Computed values

With GFN1-xTB (tight binding), we obtain for CuAgCl₂ in P4̄m2 (1 GPa) (remark: doubtful: it relaxed to a cell whose proportions differ from the given one's by over 8%) a mean atomic volume of 23.4 A^3/atom. Calculations on Si₈Ge₃C₃Sn₂ in P3m1 (uniaxial [0001] strain of +2%) with r2SCAN yield a mean atomic volume of 18.7 A^3/atom.